Calculated properties

When a perovskite (CaTiO3)_8 cell with Mg occupying 1 and Ta occupying 2 of the Ti positions (lowest-energy configuration found, zero stress, space group P1, pseudocubic axes a ≤ b ≤ c, single-domain response at 0 K and constant strain) is calculated with DFT-LDA (remark: the same calculation in r2SCAN+rVV10 missed its lab check; the cell is polar, so this may be a frozen ferroelectric's response; r2SCAN+rVV10 overestimates undoped CaTiO3's permittivity), the smallest principal value of the zero-frequency dielectric tensor is 52.2, the intermediate principal static dielectric constant is 121 and the static dielectric constant κ along the highest-permittivity principal axis is 176.
We ran r2SCAN+rVV10 with PBEsol's Born charges and ε∞ on Si-doped rutile TiO2 (1 Si replacing Ti in 16 formula units) (stress-free, space group Fmmm, the ideal rutile cell's axes a ≤ b, single domain at 0 K and fixed strain) (remark: this method missed its lab check; functionals disagree on whether it's polar; undoped rutile TiO2 comes out much too soft) and found that its smallest principal value of the zero-frequency dielectric tensor is 145, its intermediate principal static dielectric constant is 150 and its static dielectric constant κ along the highest-permittivity principal axis is 379.
We ran DFT-LDA on rutile TiO2 with 1 Y for Ti and 1 V for Ti in 8 formula units (lowest arrangement found, stress-free, space group Cm, the ideal rutile cell's axes a ≤ b, single domain at 0 K and fixed strain) (remark: the same calculation in r2SCAN+rVV10 missed its lab check; functionals give different forms of the rutile cell; the cell is polar, so this may be a frozen ferroelectric's response; undoped rutile TiO2 comes out much too soft) and found that its smallest principal value of the zero-frequency dielectric tensor is 25.1, its intermediate principal static dielectric constant is 90.9 and its static dielectric constant κ along the highest-permittivity principal axis is 97.8.
When perovskite-type CaTiO3 (epitaxial (001) film, in-plane biaxial strain of 0%, orthorhombic Pnma, pseudocubic a ≤ b, monodomain, 0 K, strain held fixed) is calculated with GGA-PBEsol (remark: the same calculation in r2SCAN+rVV10 missed its lab check; a very soft mode makes the permittivity uncertain normal to the film; functionals disagree over twofold along one direction; r2SCAN+rVV10 overestimates undoped CaTiO3's permittivity), the smallest principal value of the zero-frequency dielectric tensor is 640, the intermediate principal static dielectric constant is 1060 and the static dielectric constant κ along the highest-permittivity principal axis is 1600.
When perovskite-type CaZrO3 (0% biaxially strained (110) film, P-1 structure, pseudo-cubic axes a ≤ b, single-domain fixed-strain response at 0 K) is calculated with DFT-LDA (remark: not checked against measurements), the smallest principal value of the zero-frequency dielectric tensor is 27.8, the intermediate principal static dielectric constant is 29.1 and the static dielectric constant κ along the highest-permittivity principal axis is 62.4.
When Ruddlesden-Popper Sr2TiO4 with Sr-site Ba substitution (x = 2/4 per formula unit) (lowest arrangement found, stress-free, space group Pmma, the ideal Ruddlesden-Popper cell's axes a ≤ b, single domain at 0 K and fixed strain) is calculated with r2SCAN+rVV10 with PBEsol's Born charges and ε∞ (remark: this method missed its lab check), the smallest principal value of the zero-frequency dielectric tensor is 20.4, the intermediate principal static dielectric constant is 103 and the static dielectric constant κ along the highest-permittivity principal axis is 111.
When (La, Al) co-substituted perovskite SrTiO3 (1 La on Sr sites and 1 Al on Ti sites per 4 formula units) (lowest-energy configuration found, (001) film under +2% biaxial strain, space group P1, pseudocubic axes with a ≤ b, single domain, constant strain, 0 K) is calculated with r2SCAN+rVV10 with PBEsol's Born charges and ε∞ (remark: this method missed its lab check; functionals disagree on how polar it is; for one orientation of the dopants; the cell is polar, so this may be a frozen ferroelectric's response; omits the quantum motion that keeps real SrTiO3 non-polar), the smallest principal value of the zero-frequency dielectric tensor is 50.9, the intermediate principal static dielectric constant is 144 and the static dielectric constant κ along the highest-permittivity principal axis is 230.
We ran GGA-PBEsol on perovskite CaTiO3 with 6 Hf for Ti in 8 formula units (one quasi-random cell, stress-free, space group P1, pseudocubic axes a ≤ b ≤ c, single domain at 0 K and fixed strain) (remark: the same calculation in r2SCAN+rVV10 missed its lab check; the cell is polar, so this may be a frozen ferroelectric's response; r2SCAN+rVV10 overestimates undoped CaTiO3's permittivity) and found that its smallest principal value of the zero-frequency dielectric tensor is 25.8, its intermediate principal static dielectric constant is 37.0 and its static dielectric constant κ along the highest-permittivity principal axis is 58.4.